According to r2SCAN, S$_5$V$_3$ (P1) has a C24 of 12.3 GPa, a C25 of 0.5 GPa, a C26 of -1.7 GPa, a C34 of 27.2 GPa, a C35 of 4.9 GPa and a C36 of 0.7 GPa.